Task: estimate the r²SCAN+rVV10 result for NiPSe3 in R-3.
Answer: atomic volume 21.4 Å³ per atom